Computed values

Formula & Space group & System & Functional & Result \\
\hline
HgCdS2 (11-20) & P3m1, trigonal & 8.3 Å thin film & PW91 & VBM depth below vacuum 6.1 eV \\
beta-Ge3N4 & - & Al substituting for Ge, 1-in-12 replacement & PET-OMat-S+D3(BJ) (machine-learned potential) & substitution energy -1.5 eV \\